First-principles data

compound, case, method, remark, result
"ReCl5 + SiHCl3 → Re(SiCl3)Cl4 + HCl (silylation, gas phase)", -, ωB97M-V//ωB97X-D3(BJ), not checked against measurements; strong spin-orbit coupling is left out; an atom bridges the metal and another atom in the product, reaction enthalpy at 298 K 42.1 kJ/mol; Gibbs energy of reaction at 100 °C and 1 bar 48.1 kJ/mol; Gibbs energy of reaction at 200 °C and 1 bar 50.4 kJ/mol; Gibbs energy of reaction at 300 °C and 1 bar 52.7 kJ/mol; Gibbs energy of reaction at 400 °C and 1 bar 55.1 kJ/mol
the gas-phase insertion SiH2I2 + SiHCl → SiH2ISiHClI, -, PBE0-D3(BJ)//ωB97X-D3(BJ), -, reaction enthalpy at 298 K -212.9 kJ/mol
protonolysis reaction HfCl4 + CH3C(O)OH → Hf(CH3C(O)O)Cl3 + HCl in the gas phase, -, r2SCAN-D4//ωB97X-D3(BJ), the same calculation in ωB97M-V missed its lab check on transition metals' reaction enthalpies, reaction enthalpy at 298 K -16.8 kJ/mol
gas-phase protolysis Cu(acac)2 + HN(CH3)2 → Cu(N(CH3)2)(acac) + Hacac, "Hacac: acetylacetone (enol), acac: acetylacetonate", ωB97M-V//ωB97X-D3(BJ), this method missed its lab check on transition metals' reaction enthalpies, reaction enthalpy at 298 K 90.6 kJ/mol; Gibbs energy of reaction at 100 °C and 1 bar 79.5 kJ/mol; Gibbs energy of reaction at 200 °C and 1 bar 76.5 kJ/mol; Gibbs energy of reaction at 300 °C and 1 bar 73.6 kJ/mol; Gibbs energy of reaction at 400 °C and 1 bar 70.6 kJ/mol
"RhCl3 + SiH2Cl2 → Rh(SiHCl2)Cl2 + HCl (silylation, gas phase)", -, PBE0-D3(BJ)//ωB97X-D3(BJ), not checked against measurements; a ground state's spin is unsure, reaction enthalpy at 298 K -93.8 kJ/mol
formation of Si(CH3)3 and HBr from SiH(CH3)3 and a free Br atom via gas-phase abstraction, -, PBE0-D3(BJ)//ωB97X-D3(BJ), -, reaction enthalpy at 298 K 17.3 kJ/mol
TaH2(CH3O)3 + H2 → TaH3(CH3O)2 + CH3OH (gas-phase protonolysis), -, r2SCAN-D4//ωB97X-D3(BJ), the same calculation in ωB97M-V missed its lab check on transition metals' reaction enthalpies, reaction enthalpy at 298 K 153.0 kJ/mol
the gas-phase oxygen transfer Pt(CH3)2(CO) + N2O → PtO(CH3)2(CO) + N2, -, PW6B95-D3(BJ)//ωB97X-D3(BJ), the same calculation in ωB97M-V missed its lab check on transition metals' reaction enthalpies, reaction enthalpy at 298 K -39.4 kJ/mol
ligand-exchange pathway from MoH2(O)Cl2 + AlH3 to MoH3(O)Cl + AlH2Cl in the gas phase, -, PW6B95-D3(BJ)//ωB97X-D3(BJ), not checked against measurements, reaction enthalpy at 298 K -72.0 kJ/mol
the gas-phase ligand exchange RuCl4 + SiH2I2 → RuCl3I + SiH2ClI, -, PBE0-D3(BJ)//ωB97X-D3(BJ), not checked against measurements; a ground state's spin is unsure, reaction enthalpy at 298 K -50.9 kJ/mol
the gas-phase ligand exchange TaH3(CH3O)2 + SiH4 → TaH4(CH3O) + SiH3OCH3, -, ωB97M-V//ωB97X-D3(BJ), not checked against measurements, reaction enthalpy at 298 K 124.2 kJ/mol; Gibbs energy of reaction at 100 °C and 1 bar 113.8 kJ/mol; Gibbs energy of reaction at 200 °C and 1 bar 110.1 kJ/mol; Gibbs energy of reaction at 300 °C and 1 bar 106.2 kJ/mol; Gibbs energy of reaction at 400 °C and 1 bar 102.1 kJ/mol
ligand-exchange pathway from MoH2Cl2 + AlH3 to MoH3Cl + AlH2Cl in the gas phase, -, ωB97M-V//ωB97X-D3(BJ), not checked against measurements, reaction enthalpy at 298 K -14.1 kJ/mol; Gibbs energy of reaction at 100 °C and 1 bar -16.3 kJ/mol; Gibbs energy of reaction at 200 °C and 1 bar -17.1 kJ/mol; Gibbs energy of reaction at 300 °C and 1 bar -18.0 kJ/mol; Gibbs energy of reaction at 400 °C and 1 bar -18.8 kJ/mol
the gas-phase ligand exchange IrCl(CO)3 + AlI3 → IrI(CO)3 + AlClI2, -, ωB97M-V//ωB97X-D3(BJ), not checked against measurements, reaction enthalpy at 298 K -45.6 kJ/mol; Gibbs energy of reaction at 100 °C and 1 bar -48.5 kJ/mol; Gibbs energy of reaction at 200 °C and 1 bar -49.3 kJ/mol; Gibbs energy of reaction at 300 °C and 1 bar -50.2 kJ/mol; Gibbs energy of reaction at 400 °C and 1 bar -51.1 kJ/mol
the gas-phase abstraction Ti(CH3CH(CH3)O)4 + H → Ti(CH3CH(CH2)O)(CH3CH(CH3)O)3 + H2, -, r2SCAN-D4//ωB97X-D3(BJ), the same calculation in ωB97M-V missed its lab check on transition metals' reaction enthalpies, reaction enthalpy at 298 K -20.6 kJ/mol
gas-phase Al(CH3CH(CH3)O)(CH3)(NH2) + NH3 → Al(CH3CH(CH3)O)(NH2)2 + CH4, -, r2SCAN-D4//ωB97X-D3(BJ), -, reaction enthalpy at 298 K -85.3 kJ/mol
protonolysis reaction SnCl4 + CH3C(O)OH → Sn(CH3C(O)O)Cl3 + HCl in the gas phase, -, r2SCAN-D4//ωB97X-D3(BJ), -, reaction enthalpy at 298 K 15.9 kJ/mol
the gas-phase oxidative addition Rh(EtCp) + GeH4 → RhH(EtCp)(GeH3), -, r2SCAN-D4//ωB97X-D3(BJ), the same calculation in ωB97M-V missed its lab check on transition metals' reaction enthalpies; a species has a lower isomer, reaction enthalpy at 298 K -206.6 kJ/mol
WO(NH2)3F + NH3 → WO(NH2)4 + HF (gas-phase protonolysis), -, PW6B95-D3(BJ)//ωB97X-D3(BJ), the same calculation in ωB97M-V missed its lab check on transition metals' reaction enthalpies, reaction enthalpy at 298 K 115.8 kJ/mol
RuO(OH)2F2 + H2O → RuO(OH)3F + HF (gas-phase protonolysis), -, ωB97M-V//ωB97X-D3(BJ), this method missed its lab check on transition metals' reaction enthalpies, reaction enthalpy at 298 K -16.6 kJ/mol; Gibbs energy of reaction at 100 °C and 1 bar -13.6 kJ/mol; Gibbs energy of reaction at 200 °C and 1 bar -12.9 kJ/mol; Gibbs energy of reaction at 300 °C and 1 bar -12.2 kJ/mol; Gibbs energy of reaction at 400 °C and 1 bar -11.7 kJ/mol
gas-phase reaction Al(CH3CH(CH3)O)(CH3)2 + SiCl(OSiH3)3 → Al(CH3CH(CH3)O)(CH3)Cl + Si(CH3)(OSiH3)3, second reactant: a molecular model of a chloride; surface modeled: silica, PW6B95-D3(BJ)//ωB97X-D3(BJ), "not checked against measurements; the pair has a much lower bound form, so the molecule may stay on the site instead", reaction enthalpy at 298 K -79.5 kJ/mol
gas-phase ligand exchange SiF4 + Al(N(CH3)2)3 → SiF3N(CH3)2 + Al(N(CH3)2)2F, -, PW6B95-D3(BJ)//ωB97X-D3(BJ), not checked against measurements, reaction enthalpy at 298 K -39.6 kJ/mol
gas-phase protolysis MgCp2 + CH3OH → Mg(CH3O)Cp + CpH, -, r2SCAN-D4//ωB97X-D3(BJ), -, reaction enthalpy at 298 K 42.2 kJ/mol
homogeneous gas reaction in which RhH(CO)3 oxidatively adds GeH4 to afford RhH2(GeH3)(CO)3, -, CCSD(T)//ωB97X-D3(BJ), the same calculation in ωB97M-V missed its lab check on transition metals' reaction enthalpies, reaction enthalpy at 298 K -68.2 kJ/mol
homogeneous gas reaction in which Pt(CH3)2 oxidatively adds GeH4 to afford PtH(GeH3)(CH3)2, -, CCSD(T)//ωB97X-D3(BJ), "the same calculation in ωB97M-V missed its lab check on transition metals' reaction enthalpies; a species has a lower, rearranged form; the bond is only partly broken in the product", reaction enthalpy at 298 K -84.4 kJ/mol